Simulation summary

LuNi5Sn [Pnma] / DFT-r2SCAN / average net Bader charge per Lu atom 1.65 e / average net Bader charge per Ni atom -0.37 e / average net Bader charge per Sn atom 0.19 e
Co$_{16}$FeNiS$_{16}$ [#123] / DFT-r2SCAN / average net Bader charge per Ni atom 0.62 e / average net Bader charge per Co atom 0.51 e / average net Bader charge per Fe atom 0.79 e / average net Bader charge per S atom -0.60 e
CaMg2Sn2 [P4/nmm] / DFT-r2SCAN / average net Bader charge per Ca atom 1.42 e / average net Bader charge per Mg atom 1.47 e / average net Bader charge per Sn atom -2.18 e
CaAl2Si3O10·2H2O [Cc] / DFT-r2SCAN / average net Bader charge per Ca atom 1.68 e / average net Bader charge per Al atom 2.58 e / average net Bader charge per H atom 0.63 e / average net Bader charge per Si atom 3.34 e / average net Bader charge per O atom -1.62 e